First-principles data

tetragonal BeNaAgSiSe4 [I-4, no. 82] by PBEsol (remark: doubtful: the cell and its end members may not have kept one structure) => mixing enthalpy with respect to I-4 BeAg2SiSe4 and I-4 BeNa2SiSe4 28.50 meV per atom